K2MnI5Cl (space group I4mm); N12 (remark: doubtful: the cell and its end members may not have kept one structure); mixing energy relative to K₂MnCl₆ and K₂MnI₆ in the Fm-3m structure 5.216 meV per atom